Within r2SCAN50, monoclinic Mg3Pb3S4Se2 [#5] is found to have a theoretical max. energy gap near E_F of 3.724 eV and a theoretical ε(lowest unoccupied) − ε(highest occupied) of 3.724 eV.